Relaxed structures from a DFT study of Ca on Zr's site in HfZrO4 (P-1)

They can include metastable forms and reference structures, such as a clean host or a free molecule. Learned potentials proposed many of the starting structures, and made any amorphous part.

A periodic cell (CaHf12O48Zr11, charge -2), relaxed in r2SCAN with forces of up to 0.16 eV/Å left:
72
Lattice="-6.0065 5.1987 -5.2178 -6.0416 -5.2094 -5.2139 -3.3502 0.0228 10.493" pbc="T T T"
O -8.383 -0.915 -7.047
Ca -10.269 0.163 -6.718
Hf -7.345 -2.401 -6.308
Hf -7.371 2.808 -6.279
O -9.053 1.845 -5.971
O -10.991 -1.374 -5.203
O -6.26 -3.959 -5.131
O -6.26 1.261 -5.09
O -11.468 1.336 -4.994
O -8.106 -1.767 -4.385
O -8.075 3.476 -4.359
Hf -9.852 -2.81 -4.109
Hf -9.801 2.374 -4.139
Zr -12.039 -0.219 -3.679
Zr -6.912 -0.246 -3.673
O -8.646 0.853 -3.401
O -10.449 -1.358 -2.659
O -5.295 -1.352 -2.704
O -5.411 3.752 -2.745
O -5.948 -3.783 -2.567
O -5.832 1.312 -2.461
O -10.945 1.34 -2.433
O -7.625 -0.886 -1.757
O -2.484 -0.838 -1.782
O -12.77 -0.864 -1.743
O -7.623 4.357 -1.729
Zr -14.509 0.226 -1.477
Zr -9.363 0.218 -1.472
Zr -4.241 0.22 -1.496
Hf -6.438 -2.427 -1.072
Hf -6.453 2.822 -1.053
O -8.213 -3.439 -0.792
O -8.173 1.743 -0.774
O -3.055 1.757 -0.8
O -10.044 -1.273 -0.063
O -4.892 -1.269 -0.092
O -5.374 1.252 0.138
O -10.484 1.295 0.152
O -7.226 -1.729 0.835
O -7.253 3.484 0.847
O -12.367 -1.754 0.854
Hf -8.936 -2.805 1.122
Hf -8.935 2.396 1.131
Zr -6.028 -0.23 1.543
Zr -0.869 -0.205 1.546
Zr -11.186 -0.217 1.588
O -12.848 0.911 1.716
O -7.795 -4.338 1.814
O -2.659 0.845 1.797
O -7.755 0.883 1.823
O -9.463 -1.358 2.532
O -4.451 -1.36 2.525
O -9.565 3.868 2.526
O -10.093 -3.83 2.759
O -10.049 1.38 2.781
O -4.949 1.374 2.752
O -6.731 -0.844 3.478
Zr -8.491 0.223 3.744
Zr -3.349 0.234 3.722
Hf -5.579 -2.384 4.169
Hf -5.571 2.827 4.177
O -7.326 -3.414 4.406
O -7.295 1.754 4.444
O -4.011 -1.263 5.134
O -9.109 3.938 5.15
O -9.139 -1.264 5.175
O -4.484 1.292 5.363
O -6.331 -1.715 6.064
Hf -8.057 -2.826 6.368
Hf -8.059 2.396 6.362
Zr -5.142 -0.206 6.775
O -6.874 0.893 7.061

A periodic cell (CaHf12O48Zr11), relaxed in r2SCAN with forces of up to 0.42 eV/Å left:
72
Lattice="-6.0065 5.1987 -5.2178 -6.0416 -5.2094 -5.2139 -3.3502 0.0228 10.493" pbc="T T T"
O -8.367 -0.902 -7.033
O -9.128 1.9 -6.988
Ca -10.341 0.039 -6.682
Hf -7.374 -2.421 -6.279
O -11.028 -1.424 -5.182
O -6.273 -3.953 -5.117
O -6.283 1.272 -5.121
O -11.331 1.336 -5.003
O -8.189 3.311 -4.571
O -8.119 -1.778 -4.369
Hf -9.864 -2.822 -4.097
Hf -4.783 -2.777 -4.079
Hf -9.922 2.43 -3.974
Zr -12.039 -0.243 -3.665
Zr -6.957 -0.22 -3.681
O -8.707 0.855 -3.464
O -5.45 3.76 -2.772
O -5.33 -1.324 -2.684
O -5.937 -3.827 -2.594
O -10.467 -1.354 -2.648
O -5.846 1.308 -2.475
O -10.962 1.351 -2.374
O -12.814 -0.939 -1.797
O -7.654 -0.909 -1.782
O -2.428 -0.746 -1.763
O -7.702 4.248 -1.849
Zr -9.371 0.194 -1.463
Zr -4.234 0.226 -1.484
Zr -14.489 0.24 -1.444
Hf -6.422 -2.426 -1.085
Hf -6.477 2.797 -1.068
O -8.138 -3.528 -0.755
O -8.171 1.701 -0.763
O -3.076 1.774 -0.783
O -10.026 -1.292 -0.054
O -4.854 -1.31 -0.082
O -5.386 1.225 0.135
O -10.471 1.27 0.201
O -7.212 -1.708 0.785
O -12.424 -1.6 0.849
O -7.311 3.569 0.776
Hf -8.892 -2.818 1.122
Hf -8.911 2.392 1.123
Zr -0.948 -0.258 1.49
Zr -6.043 -0.224 1.543
Zr -11.058 -0.264 1.628
O -2.692 0.794 1.777
O -7.698 -4.241 1.924
O -7.692 0.929 1.868
O -12.582 1.279 2.149
O -9.46 -1.335 2.512
O -9.558 3.871 2.525
O -4.479 -1.355 2.573
O -10.04 -3.812 2.775
O -9.96 1.365 2.777
O -4.937 1.364 2.786
O -6.79 -0.956 3.447
Zr -3.348 0.228 3.743
Zr -8.448 0.221 3.777
Hf -10.639 2.869 4.081
Hf -5.569 2.838 4.198
Hf -5.604 -2.391 4.265
O -7.251 1.714 4.51
O -7.214 -3.612 4.702
O -9.143 3.94 5.133
O -9.14 -1.286 5.195
O -4.043 -1.271 5.151
O -4.452 1.313 5.389
O -6.402 -1.615 6.071
Hf -8.068 2.399 6.365
Zr -5.153 -0.161 6.785
O -6.851 0.968 7.107

A periodic cell (CaHf12O48Zr11, charge +2), relaxed in r2SCAN with forces of up to 0.91 eV/Å left:
72
Lattice="-6.0065 5.1987 -5.2178 -6.0416 -5.2094 -5.2139 -3.3502 0.0228 10.493" pbc="T T T"
O -8.395 -0.866 -7.051
O -9.105 1.936 -6.978
Ca -10.37 0.036 -6.677
Hf -7.388 -2.422 -6.31
O -11.031 -1.429 -5.181
O -6.308 -3.943 -5.147
O -6.272 1.284 -5.116
O -11.324 1.34 -5.008
O -8.184 3.328 -4.577
O -8.14 -1.764 -4.407
Hf -9.876 -2.821 -4.095
Hf -4.865 -2.762 -4.123
Hf -9.928 2.442 -3.972
Zr -12.031 -0.236 -3.664
Zr -6.969 -0.208 -3.685
O -8.701 0.871 -3.472
O -5.45 3.753 -2.756
O -5.349 -1.333 -2.684
O -5.921 -3.838 -2.616
O -10.461 -1.356 -2.649
O -5.84 1.299 -2.481
O -10.96 1.345 -2.378
O -12.808 -0.945 -1.79
O -7.667 -0.925 -1.794
O -2.486 -0.864 -1.801
O -7.714 4.239 -1.85
Zr -9.372 0.187 -1.466
Zr -4.281 0.203 -1.49
Zr -14.475 0.245 -1.447
Hf -6.425 -2.437 -1.082
Hf -6.481 2.792 -1.067
O -8.129 -3.539 -0.752
O -8.169 1.69 -0.756
O -3.065 1.732 -0.813
O -4.858 -1.309 -0.077
O -10.022 -1.292 -0.049
O -5.385 1.223 0.128
O -10.475 1.271 0.205
O -7.218 -1.697 0.785
O -7.315 3.578 0.776
O -12.415 -1.591 0.872
Hf -8.889 -2.822 1.118
Hf -8.902 2.397 1.125
Zr -0.942 -0.253 1.503
Zr -6.036 -0.213 1.547
Zr -11.014 -0.254 1.608
O -2.682 0.81 1.779
O -7.687 -4.227 1.936
O -7.687 0.931 1.88
O -12.533 1.455 2.179
O -9.474 -1.349 2.522
O -9.543 3.876 2.544
O -4.486 -1.352 2.581
O -10.06 -3.837 2.764
O -9.955 1.36 2.784
O -4.942 1.36 2.78
O -6.799 -0.976 3.473
Zr -3.355 0.22 3.743
Zr -8.438 0.222 3.783
Hf -10.545 2.857 4.121
Hf -5.559 2.827 4.192
Hf -5.593 -2.421 4.258
O -7.244 1.716 4.523
O -7.209 -3.63 4.735
O -9.162 -1.278 5.188
O -4.06 -1.282 5.168
O -9.116 3.954 5.155
O -4.447 1.31 5.379
O -6.433 -1.62 6.079
Hf -8.051 2.403 6.382
Zr -5.116 -0.158 6.778
O -6.835 0.944 7.101

A periodic cell (CaHf12O48Zr11, charge +1, atomic moments summing to 0.9 μB), relaxed in r2SCAN with forces of up to 0.94 eV/Å left:
72
Lattice="-6.0065 5.1987 -5.2178 -6.0416 -5.2094 -5.2139 -3.3502 0.0228 10.493" pbc="T T T"
O -8.377 -0.855 -7.041
O -9.125 1.958 -7.012
Ca -10.363 0.032 -6.676
Hf -7.397 -2.416 -6.304
O -11.028 -1.428 -5.184
O -6.303 -3.948 -5.14
O -6.273 1.279 -5.112
O -11.315 1.338 -5.009
O -8.178 3.317 -4.577
O -8.131 -1.776 -4.395
Hf -9.87 -2.826 -4.097
Hf -4.853 -2.757 -4.122
Hf -9.92 2.441 -3.968
Zr -12.034 -0.244 -3.664
Zr -6.976 -0.217 -3.683
O -8.709 0.863 -3.467
O -5.447 3.757 -2.763
O -10.462 -1.357 -2.651
O -5.346 -1.326 -2.688
O -5.918 -3.832 -2.611
O -5.845 1.306 -2.475
O -10.962 1.35 -2.374
O -7.708 4.244 -1.85
O -12.805 -0.934 -1.79
O -7.66 -0.915 -1.79
O -2.472 -0.846 -1.788
Zr -14.476 0.248 -1.451
Zr -9.369 0.191 -1.465
Zr -4.275 0.218 -1.486
Hf -6.429 -2.428 -1.083
Hf -6.485 2.797 -1.064
O -8.131 -3.536 -0.754
O -8.176 1.698 -0.757
O -3.074 1.744 -0.807
O -10.018 -1.295 -0.053
O -4.856 -1.31 -0.082
O -5.389 1.222 0.134
O -10.477 1.268 0.209
O -7.212 -1.709 0.785
O -7.311 3.572 0.779
O -12.409 -1.597 0.871
Hf -8.887 -2.827 1.117
Hf -8.901 2.394 1.124
Zr -0.95 -0.256 1.502
Zr -6.045 -0.222 1.546
Zr -11.017 -0.269 1.615
O -2.689 0.799 1.78
O -7.691 -4.235 1.931
O -7.698 0.921 1.874
O -12.544 1.403 2.172
O -9.466 -1.353 2.52
O -9.547 3.876 2.539
O -4.483 -1.352 2.578
O -10.061 -3.834 2.767
O -9.959 1.363 2.788
O -4.941 1.363 2.783
O -6.789 -0.962 3.468
Zr -3.352 0.225 3.741
Zr -8.434 0.224 3.782
Hf -10.55 2.861 4.123
Hf -5.565 2.835 4.193
Hf -5.598 -2.408 4.26
O -7.252 1.725 4.517
O -7.215 -3.619 4.722
O -9.117 3.953 5.15
O -9.159 -1.28 5.186
O -4.056 -1.279 5.163
O -4.45 1.307 5.381
O -6.424 -1.63 6.08
Hf -8.045 2.397 6.383
Zr -5.135 -0.165 6.775
O -6.844 0.939 7.106

A periodic cell (CaHf24O96Zr23, charge -2), relaxed in r2SCAN:
144
Lattice="4.2063 -10.4216 -5.2528 -4.2767 -10.3946 5.2606 -6.9153 -0.0147 -10.4522" pbc="T T T"
Zr -3.58 -10.645 -14.164
O -2.625 -9.005 -13.066
O -4.299 -6.114 -12.262
O -4.338 -11.294 -12.239
Ca -0.937 -10.261 -11.99
Hf -3.108 -7.651 -11.562
Hf -3.157 -12.816 -11.542
O -4.887 -13.892 -11.259
O -4.874 -8.674 -11.27
O -6.744 -16.904 -10.56
O -6.732 -11.702 -10.559
O -6.705 -6.499 -10.561
O -6.681 -1.298 -10.581
O -1.659 -11.807 -10.478
O -2.127 -9.082 -10.271
O -3.93 -17.356 -9.659
O -3.911 -6.941 -9.654
O -3.968 -12.138 -9.647
Hf -5.651 -18.469 -9.354
Hf -5.636 -13.238 -9.356
Hf -5.604 -8.038 -9.364
Hf -0.465 -8.049 -9.419
Hf -5.604 -2.844 -9.36
Zr -2.702 -10.643 -8.955
Zr -7.85 -15.861 -8.91
Zr -2.732 -15.86 -8.942
Zr -7.844 -10.643 -8.918
Zr -2.693 -5.451 -8.95
Zr -7.823 -5.443 -8.915
O -4.461 -14.743 -8.657
O -4.458 -9.553 -8.653
O 0.693 -9.562 -8.679
O -4.425 -4.35 -8.656
O -1.104 -6.576 -7.972
O -6.33 -1.466 -7.986
O -6.244 -16.959 -7.94
O -6.271 -11.778 -7.939
O -1.109 -11.773 -7.938
O -6.245 -6.59 -7.945
O -6.77 -14.264 -7.705
O -1.627 -14.257 -7.736
O -6.761 -9.07 -7.71
O -1.6 -9.076 -7.708
O -6.737 -3.908 -7.695
O -3.42 -16.452 -7.003
O -8.57 -11.287 -6.996
O -3.431 -11.292 -7.019
O 1.712 -11.296 -7.043
O -8.546 -6.083 -7.002
O -3.411 -6.1 -7.024
Zr -0.025 -10.199 -6.755
Zr -5.176 -15.395 -6.733
Zr -5.165 -10.194 -6.732
Zr -5.143 -4.996 -6.731
Hf -2.302 -18.013 -6.296
Hf -7.401 -12.803 -6.286
Hf -2.255 -12.798 -6.317
Hf -7.383 -7.607 -6.293
Hf -2.236 -7.609 -6.324
O 1.168 -8.673 -6.054
O -9.129 -8.637 -6.061
O -3.982 -18.959 -5.984
O -9.122 -13.886 -6.019
O -3.979 -13.867 -6.032
O -3.951 -8.684 -6.03
O -3.949 -3.48 -6.026
O -0.669 -6.504 -5.352
O -5.847 -16.876 -5.321
O -0.69 -16.893 -5.338
O -5.833 -11.693 -5.326
O -0.68 -11.694 -5.339
O -5.799 -6.502 -5.331
O -6.304 -14.334 -5.094
O -1.165 -14.336 -5.118
O -6.271 -9.128 -5.11
O -1.145 -9.139 -5.109
O -6.278 -3.968 -5.096
O -1.114 -3.959 -5.11
O -3.001 -17.335 -4.366
O -8.159 -12.175 -4.4
O -2.994 -12.155 -4.418
O 2.117 -12.158 -4.442
O -2.989 -6.957 -4.418
O 2.142 -6.966 -4.433
O -2.974 -1.763 -4.412
Hf -4.726 -13.222 -4.127
Hf 0.41 -13.226 -4.149
Hf -4.72 -8.028 -4.13
Hf 0.422 -8.034 -4.145
Hf -4.719 -2.807 -4.135
Zr -1.821 -15.832 -3.701
Zr -6.985 -10.635 -3.667
Zr -1.811 -10.637 -3.702
Zr -1.804 -5.437 -3.707
O 1.553 -9.569 -3.454
O -8.655 -9.517 -3.545
O 1.564 -14.75 -3.443
O -3.553 -14.731 -3.414
O -3.532 -9.533 -3.425
O -3.53 -4.345 -3.426
O -0.244 -16.977 -2.723
O -5.261 -11.777 -2.727
O -0.232 -11.775 -2.726
O -5.341 -6.551 -2.724
O -0.215 -6.572 -2.733
O -0.764 -19.462 -2.512
O -5.868 -14.263 -2.477
O -0.73 -14.258 -2.49
O -0.728 -9.053 -2.49
O -5.837 -9.04 -2.485
O -0.698 -3.856 -2.493
O -2.541 -16.473 -1.765
O -7.523 -11.319 -1.81
O -2.523 -11.273 -1.774
O -2.518 -6.081 -1.781
Zr -4.285 -15.399 -1.503
Zr 0.848 -15.396 -1.511
Zr -4.281 -10.193 -1.513
Zr 0.864 -10.19 -1.517
Zr -4.256 -4.983 -1.511
Zr 0.891 -4.999 -1.524
Hf -1.384 -18.005 -1.08
Hf -6.489 -12.797 -1.071
Hf -1.372 -12.8 -1.077
Hf -1.356 -7.597 -1.077
Hf -1.335 -2.389 -1.08
O -3.094 -13.868 -0.793
O -3.077 -8.666 -0.798
O -3.056 -3.465 -0.799
O -4.922 -11.693 -0.085
O -0.307 -19.549 0.082
O -0.292 -14.338 0.126
O -5.391 -9.132 0.135
O -0.271 -9.131 0.124
O -0.25 -3.931 0.121
O -2.12 -12.158 0.832
O -2.103 -6.953 0.827
Hf -3.842 -13.229 1.114
Hf -3.831 -8.016 1.102
Zr -6.068 -10.631 1.537
O -2.673 -14.744 1.814
O -2.67 -9.544 1.796
O -4.479 -11.761 2.52
Zr -3.386 -10.172 3.73

A periodic cell (CaHf24O96Zr23), relaxed in r2SCAN with forces of up to 0.20 eV/Å left:
144
Lattice="4.2063 -10.4216 -5.2528 -4.2767 -10.3946 5.2606 -6.9153 -0.0147 -10.4522" pbc="T T T"
Zr -3.619 -10.651 -14.181
O -2.573 -9.011 -13.089
O -4.35 -11.308 -12.262
O -4.316 -6.124 -12.265
Ca -0.993 -10.377 -11.957
Hf -3.105 -7.644 -11.574
Hf -3.197 -12.839 -11.549
O -4.901 -13.934 -11.255
O -4.833 -8.705 -11.254
O -6.747 -16.929 -10.565
O -6.743 -11.706 -10.565
O -6.705 -6.5 -10.56
O -6.705 -1.291 -10.588
O -1.702 -11.841 -10.463
O -1.997 -9.078 -10.292
O -3.987 -17.273 -9.687
O -4.009 -12.122 -9.667
O -3.891 -6.943 -9.662
Hf -5.664 -13.236 -9.36
Hf -5.601 -8.033 -9.361
Hf -5.627 -2.831 -9.364
Hf -5.713 -18.381 -9.343
Hf -0.587 -7.984 -9.267
Zr -2.755 -15.829 -8.954
Zr -2.724 -10.667 -8.95
Zr -2.733 -5.418 -8.95
Zr -7.889 -15.836 -8.912
Zr -7.856 -10.643 -8.924
Zr -7.83 -5.461 -8.919
O 0.631 -9.558 -8.776
O -4.47 -14.714 -8.645
O -4.438 -9.53 -8.642
O -4.427 -4.31 -8.646
O -6.344 -1.46 -7.993
O -6.277 -16.915 -7.94
O -6.283 -11.763 -7.937
O -1.123 -11.762 -7.944
O -6.248 -6.585 -7.943
O -1.144 -6.565 -7.938
O -6.788 -14.244 -7.707
O -1.619 -14.246 -7.749
O -6.759 -9.07 -7.701
O -1.626 -9.058 -7.687
O -6.756 -3.917 -7.699
O -4.062 -18.906 -7.058
O 1.69 -11.283 -7.069
O -3.377 -16.374 -6.996
O -8.606 -11.326 -7.038
O -3.44 -11.304 -7.033
O -8.61 -6.183 -7.043
O -3.43 -6.092 -7.023
Zr -0.042 -10.214 -6.763
Zr -5.176 -15.38 -6.736
Zr -5.172 -10.199 -6.742
Zr -5.166 -5.004 -6.726
Hf -7.416 -12.788 -6.291
Hf -2.257 -12.805 -6.322
Hf -7.391 -7.621 -6.264
Hf -2.264 -7.597 -6.287
O 1.152 -8.687 -6.071
O -9.111 -13.887 -5.985
O -3.993 -13.853 -6.038
O -3.959 -8.691 -6.024
O -3.965 -3.478 -6.025
O -9.028 -8.82 -5.818
O -0.722 -16.906 -5.371
O -0.685 -11.701 -5.35
O -5.821 -16.898 -5.32
O -5.825 -11.718 -5.322
O -5.822 -6.527 -5.329
O -0.676 -6.491 -5.347
O -1.183 -14.363 -5.127
O -6.318 -14.334 -5.093
O -6.267 -9.159 -5.091
O -1.148 -9.143 -5.107
O -6.29 -3.977 -5.108
O -1.12 -3.948 -5.103
O -3.115 -17.492 -4.588
O 2.089 -12.154 -4.46
O 2.114 -6.936 -4.472
O -2.984 -12.181 -4.414
O -8.216 -12.034 -4.404
O -2.992 -6.954 -4.411
O -2.99 -1.764 -4.415
Hf 0.39 -13.25 -4.15
Hf 0.408 -8.03 -4.15
Hf -4.707 -13.249 -4.144
Hf -4.697 -8.05 -4.142
Hf -4.726 -2.816 -4.133
Zr -1.88 -15.897 -3.763
Zr -1.796 -10.648 -3.708
Zr -1.797 -5.429 -3.699
Zr -6.851 -10.695 -3.645
O -3.589 -14.807 -3.462
O 1.567 -14.747 -3.433
O -3.506 -9.55 -3.435
O 1.556 -9.545 -3.448
O -3.532 -4.351 -3.431
O -8.38 -9.158 -3.133
O -0.289 -16.991 -2.757
O -5.261 -11.782 -2.749
O -0.225 -11.802 -2.728
O -5.348 -6.567 -2.735
O -0.216 -6.571 -2.728
O -0.776 -19.474 -2.524
O -5.861 -14.264 -2.472
O -0.772 -14.303 -2.518
O -5.755 -9.062 -2.507
O -0.725 -9.062 -2.487
O -0.708 -3.853 -2.489
O -2.611 -16.554 -1.866
O -7.508 -11.307 -1.804
O -2.517 -11.297 -1.789
O -2.528 -6.089 -1.789
Zr -4.289 -15.388 -1.491
Zr 0.824 -15.412 -1.539
Zr -4.239 -10.209 -1.504
Zr 0.861 -10.189 -1.512
Zr -4.246 -4.967 -1.52
Zr 0.881 -4.988 -1.512
Hf -6.426 -7.564 -1.191
Hf -1.413 -18.024 -1.099
Hf -1.369 -12.816 -1.092
Hf -1.353 -7.595 -1.081
Hf -1.352 -2.378 -1.092
Hf -6.505 -12.817 -1.05
O -3.091 -13.891 -0.801
O -3.066 -8.69 -0.784
O -3.067 -3.463 -0.804
O -4.934 -11.691 -0.091
O -0.318 -19.531 0.076
O -0.31 -14.349 0.111
O -5.427 -9.121 0.094
O -0.257 -9.124 0.126
O -0.258 -3.925 0.12
O -2.143 -12.136 0.803
O -2.132 -6.934 0.793
Hf -3.852 -13.209 1.116
Hf -3.839 -8.023 1.088
Zr -6.09 -10.617 1.518
O -2.683 -14.72 1.832
O -2.643 -9.48 1.857
O -4.495 -11.752 2.513
Zr -3.395 -10.183 3.737

A periodic cell (CaHf12O48Zr11), relaxed in HSE06 with forces of up to 0.39 eV/Å left:
72
Lattice="-6.0065 5.1987 -5.2178 -6.0416 -5.2094 -5.2139 -3.3502 0.0228 10.493" pbc="T T T"
O -8.38 -0.908 -7.056
O -9.136 1.884 -7.013
Ca -10.341 0.033 -6.684
Hf -7.376 -2.418 -6.285
O -11.034 -1.413 -5.177
O -6.275 -3.963 -5.119
O -6.28 1.261 -5.115
O -11.319 1.325 -4.994
O -8.178 3.326 -4.564
O -8.113 -1.762 -4.378
Hf -9.86 -2.82 -4.093
Hf -4.783 -2.78 -4.082
Hf -9.915 2.437 -3.967
Zr -12.044 -0.244 -3.656
Zr -6.957 -0.218 -3.676
O -8.691 0.861 -3.451
O -5.462 3.766 -2.771
O -5.342 -1.314 -2.686
O -5.932 -3.838 -2.6
O -10.478 -1.341 -2.646
O -5.834 1.301 -2.474
O -10.947 1.344 -2.371
O -7.718 4.243 -1.862
O -12.829 -0.943 -1.808
O -7.668 -0.913 -1.796
O -2.444 -0.749 -1.774
Zr -9.369 0.192 -1.467
Zr -4.233 0.226 -1.487
Zr -14.487 0.241 -1.447
Hf -6.418 -2.427 -1.088
Hf -6.484 2.797 -1.068
O -8.175 1.686 -0.758
O -3.084 1.767 -0.779
O -8.139 -3.541 -0.75
O -10.025 -1.285 -0.056
O -4.853 -1.304 -0.086
O -5.38 1.217 0.141
O -10.471 1.262 0.203
O -7.206 -1.697 0.779
O -12.419 -1.59 0.846
O -7.312 3.583 0.77
Hf -8.889 -2.823 1.126
Hf -8.91 2.391 1.124
Zr -0.945 -0.255 1.498
Zr -6.045 -0.221 1.548
Zr -11.055 -0.265 1.627
O -2.673 0.798 1.792
O -7.684 -4.239 1.94
O -7.678 0.931 1.88
O -12.58 1.273 2.165
O -9.468 -1.326 2.507
O -9.57 3.878 2.524
O -4.492 -1.343 2.57
O -10.03 -3.824 2.775
O -9.954 1.355 2.779
O -4.923 1.358 2.787
O -6.801 -0.95 3.439
Zr -3.346 0.225 3.739
Zr -8.448 0.222 3.772
Hf -10.644 2.869 4.083
Hf -5.57 2.839 4.198
Hf -5.608 -2.387 4.264
O -7.255 1.704 4.515
O -7.223 -3.616 4.694
O -4.046 -1.261 5.149
O -9.146 3.95 5.131
O -9.142 -1.278 5.192
O -4.451 1.302 5.392
O -6.397 -1.61 6.071
Hf -8.067 2.397 6.368
Zr -5.157 -0.161 6.79
O -6.839 0.97 7.119

A periodic cell (CaHf12O48Zr11, charge -2), relaxed in HSE06 with forces of up to 0.17 eV/Å left:
72
Lattice="-6.0065 5.1987 -5.2178 -6.0416 -5.2094 -5.2139 -3.3502 0.0228 10.493" pbc="T T T"
O -8.391 -0.924 -7.067
Ca -10.27 0.16 -6.715
Hf -7.348 -2.398 -6.308
Hf -7.368 2.815 -6.276
O -9.048 1.845 -5.965
O -10.998 -1.37 -5.2
O -6.257 -3.969 -5.131
O -6.255 1.251 -5.087
O -11.467 1.328 -4.987
O -8.103 -1.755 -4.389
O -8.072 3.49 -4.362
Hf -9.852 -2.809 -4.109
Hf -9.8 2.37 -4.138
Zr -12.041 -0.219 -3.679
Zr -6.915 -0.247 -3.676
O -8.63 0.855 -3.382
O -5.426 3.758 -2.75
O -10.462 -1.346 -2.659
O -5.308 -1.341 -2.709
O -5.941 -3.792 -2.569
O -5.82 1.299 -2.46
O -10.933 1.328 -2.43
O -12.784 -0.866 -1.759
O -7.64 -0.888 -1.775
O -2.497 -0.837 -1.797
O -7.64 4.354 -1.744
Zr -14.507 0.225 -1.479
Zr -9.362 0.215 -1.472
Zr -4.239 0.216 -1.498
Hf -6.439 -2.429 -1.072
Hf -6.454 2.825 -1.052
O -8.217 -3.452 -0.787
O -8.175 1.728 -0.77
O -3.06 1.742 -0.796
O -10.046 -1.263 -0.064
O -4.896 -1.261 -0.095
O -5.372 1.241 0.14
O -10.48 1.286 0.154
O -12.362 -1.744 0.849
O -7.221 -1.714 0.829
O -7.254 3.496 0.844
Hf -8.932 -2.804 1.122
Hf -8.935 2.394 1.13
Zr -6.03 -0.228 1.544
Zr -0.873 -0.202 1.548
Zr -11.192 -0.214 1.59
O -12.838 0.909 1.724
O -7.781 -4.335 1.831
O -2.648 0.848 1.813
O -7.74 0.888 1.839
O -9.474 -1.344 2.529
O -4.462 -1.348 2.522
O -9.576 3.881 2.523
O -10.081 -3.841 2.759
O -10.036 1.369 2.785
O -4.937 1.363 2.755
O -6.743 -0.846 3.462
Zr -8.486 0.22 3.742
Zr -3.346 0.232 3.72
Hf -5.58 -2.383 4.17
Hf -5.572 2.829 4.178
O -7.332 -3.424 4.406
O -7.297 1.741 4.448
O -4.015 -1.253 5.132
O -9.106 3.951 5.147
O -9.14 -1.255 5.17
O -4.48 1.282 5.368
O -6.327 -1.703 6.061
Hf -8.053 -2.831 6.369
Hf -8.056 2.396 6.362
Zr -5.145 -0.204 6.778
O -6.86 0.895 7.077

A periodic cell (CaHf12O48Zr11, charge -1, net moment 1 μB), relaxed in HSE06:
72
Lattice="-6.0065 5.1987 -5.2178 -6.0416 -5.2094 -5.2139 -3.3502 0.0228 10.493" pbc="T T T"
O -8.384 -0.879 -7.027
Ca -10.329 0.097 -6.746
Hf -7.355 -2.398 -6.304
O -9.015 1.806 -6.011
O -11.011 -1.391 -5.207
O -6.258 -3.965 -5.127
O -6.273 1.268 -5.095
O -11.42 1.331 -4.991
O -8.107 -1.768 -4.387
O -8.078 3.481 -4.404
Hf -9.855 -2.815 -4.11
Hf -9.844 2.414 -4.053
Zr -12.042 -0.226 -3.685
Zr -6.921 -0.25 -3.682
O -8.652 0.862 -3.461
O -5.448 3.739 -2.758
O -10.464 -1.34 -2.669
O -5.318 -1.348 -2.7
O -5.951 -3.799 -2.56
O -5.816 1.283 -2.463
O -10.924 1.351 -2.425
O -2.531 -0.952 -1.799
O -12.773 -0.856 -1.758
O -7.651 -0.881 -1.788
O -7.651 4.344 -1.751
Zr -9.376 0.199 -1.479
Zr -4.247 0.202 -1.494
Zr -14.477 0.263 -1.481
Hf -6.452 -2.427 -1.074
Hf -6.471 2.806 -1.061
O -8.214 -3.452 -0.779
O -8.192 1.721 -0.786
O -3.056 1.721 -0.8
O -10.049 -1.26 -0.07
O -4.866 -1.299 -0.093
O -5.376 1.22 0.133
O -10.487 1.284 0.159
O -7.218 -1.708 0.824
O -7.26 3.499 0.835
O -12.356 -1.747 0.873
Hf -8.938 -2.797 1.125
Hf -8.932 2.391 1.12
Zr -6.044 -0.218 1.549
Zr -0.898 -0.204 1.548
Zr -11.197 -0.203 1.6
O -12.845 0.919 1.746
O -7.764 -4.313 1.835
O -2.659 0.843 1.818
O -7.741 0.888 1.837
O -9.485 -1.341 2.531
O -4.464 -1.338 2.541
O -9.554 3.895 2.54
O -10.083 -3.847 2.765
O -10.024 1.393 2.784
O -4.941 1.37 2.758
O -6.745 -0.841 3.465
Zr -8.485 0.213 3.741
Zr -3.347 0.244 3.731
Hf -5.584 -2.372 4.195
Hf -5.578 2.829 4.181
Hf -10.568 2.897 4.195
O -7.327 -3.407 4.422
O -7.307 1.745 4.459
O -4.015 -1.248 5.148
O -9.073 3.967 5.15
O -9.146 -1.247 5.178
O -4.482 1.284 5.373
O -6.332 -1.695 6.066
Hf -8.065 -2.825 6.378
Hf -8.037 2.378 6.38
Zr -5.138 -0.208 6.779
O -6.846 0.882 7.098
